Computed values

## Li4Tl2Al2Se5S3 (space group P1)
B1WC results
remark: doubtful: it includes the strain energy of another functional's geometry
alloy formation enthalpy from the I-4 parent compounds Li2TlAlSe4 and Li2TlAlS4: 3.054 meV/atom